First-principles data

According to DFT (PBEsol), Chevrel-phase Mo6InSe8 (space group R-3) ((0001) plane strained biaxially by +1%) has a lattice constant a of 9.525 Å, a length of lattice vector c of 11.85 Å, a density of 7.076 g/cm3, an average nearest-neighbour interatomic distance of 2.547 Å, a minimum distance from Se to its nearest neighbors of 2.499 Å and a maximum first-shell bond length around selenium of 2.700 Å.